According to DFT (PBEsol), HgBe₄S₃Se₂ (#44) has a formation energy from the elements of -0.8 eV atom⁻¹.